First-principles data

compound; space group; theory; result
Na3DyTm2Te6; C2/m; r²SCAN+rVV10; energy separation ΔE to the next valence band 0.00 eV
NaRaPS4; P21/m, #11; r²SCAN+rVV10; "shortest P–S bond length 2.02 Å; shortest Na–S bond length 2.91 Å; shortest Ra–S bond length 3.25 Å"
RbAg2Br3; Cmcm, #63; r²SCAN+rVV10; "Rb 4p orbital occupancy per atom 6.0; centroid of the occupied Rb 4p PDOS (E_VBM = 0) -9.92 eV; Ag 4d orbital occupancy per atom 9.9; centroid of the occupied Ag 4d PDOS (E_VBM = 0) -2.50 eV; Br 4p orbital occupancy per atom 5.6; centroid of the occupied Br 4p PDOS (E_VBM = 0) -2.03 eV"
TaAu2; I4/mmm, #139; DFT (r2SCAN); formation energy -0.09 eV per atom